N12 run on tetragonal BeCdO2 (beryllium cadmium oxide) (space group P-4m2) finished: V/N = 10.6 Å³ per atom
GFN1-xTB (tight binding) run on trigonal Al4P3As (space group P3m1) finished: G_VRH = 34.82 GPa, aggregate Young's modulus Y (VRH) = 89.44 GPa, C11 = 120.7 GPa, C12 = 50.79 GPa, C13 = 35.20 GPa, C33 = 137.9 GPa
DFT (PBEsol) run on tetragonal Sr3PtO4 (strontium platinum oxide) (space group I4/mmm) (remark: doubtful) finished: hole effective mass m_h* harmonically averaged over directions = 2.031 mₑ
DFT-LDA run on MgBi2 (space group I4122) finished: G_VRH = 10.87 GPa, aggregate Young's modulus Y (VRH) = 29.42 GPa, C11 = 39.62 GPa, C12 = 35.57 GPa, C13 = 24.06 GPa, C33 = 53.45 GPa